When cubic MoO2 [Fm-3m] is calculated with r2SCAN+U, the Curie point is 144 K, the mean-field critical temperature is 205 K, the Curie–Weiss temperature is 205 K, the energy width of the spin-wave spectrum is 85 meV, the spin-wave exchange stiffness D is 60 meV Å² and the exchange stiffness is 1.6 pJ/m.

We ran r2SCAN + spin-orbit coupling on orthorhombic B6H10 [Cmc2_1] and found that its valence-band spin splitting is 0.00 meV and its spin-orbit-induced spin splitting in the conduction band is 0.00 meV.

When trigonal FePtSbO6 [P-31c] is calculated with r2SCAN+U shifted to the HSE06 gap, the RI (long-wavelength limit) is 2.38, the clamped-ion dielectric permittivity ε(∞) is 5.66, the real refractive index (589 nm) is 2.53, the long-wavelength birefringence is 0.146, the optical anisotropy Δn (589 nm) is 0.153 and the optical absorption edge at 1 μm⁻¹ (direct transitions only) is 2.77 eV.

When FeNi2 [C2/m] is calculated with DFT (r2SCAN), the density of states at the Fermi level is 0.63 per eV per atom.

When orthorhombic CdGaCrO4 [Imma] is calculated with r2SCAN+U, the largest spin magnetic moment in an atom-centered sphere is 2.49 Bohr magnetons and the energy of the lowest competing magnetic order relative to the lowest altermagnetic order is -12 meV per magnetic atom.

We ran DFT (r2SCAN) on trigonal La2Pd4GaSn [P-3m1] and found that its minimum Pd–Ga interatomic distance is 2.70 Å, its minimum Pd–Sn interatomic distance is 2.73 Å and its minimum La–Pd interatomic distance is 2.97 Å.

We ran r2SCAN+rVV10 on Sn-119 Mossbauer data on monoclinic Ag2ZnSnTe3S [Cm] and found that its Sn Mössbauer isomer shift with respect to CaSnO3 or SnO2 is 1.86 mm/s, its Mössbauer quadrupole splitting of tin is -0.32 mm/s, its main component Vzz of the EFG tensor at Sn is 3.48 ×10²¹ V/m² and its EFG asymmetry parameter η at the Sn site is 0.85.

When cubic YAgZn2 [Fm-3m] is calculated with DFT (r2SCAN), the CIE L* is 75, the CIELAB a* is 10, the colour coordinate b* is 10 and the colour coordinate C* (CIELAB) is 14.

We ran r2SCAN+rVV10 on C20H14F2N2 [P21/c] and found that its effective electron mass in the c direction is 0.68 m_e, its effective electron mass in the b direction is 15 m_e and its electron effective mass perpendicular to the bc plane is 20 m_e.

When rhombohedral RbAc2US6 [R3] is calculated with r2SCAN+rVV10, the heat of formation is -2.01 eV per atom.

When CaIrZn3 [Cmcm] is calculated with DFT (r2SCAN), the heat of formation is -0.30 eV per atom.

When Cr5Ge3C [P63/mcm] is calculated with DFT (r2SCAN), the average QTAIM atomic volume of Cr is 10.6 Å3, the average QTAIM atomic volume of Ge is 18.1 Å3 and the average QTAIM atomic volume of C is 9.9 Å3.